periclase (MgO), Li_Mg defect, charge +1, spin 1, about Cs symmetry | DFT-HSE06 (remark: HSE06, which gave the structure, may spread the hole too far) | total spin population on the Li atoms: -0.01 electrons | total spin population on the Mg atoms: -0.06 electrons | total spin population on the O atoms: 2.07 electrons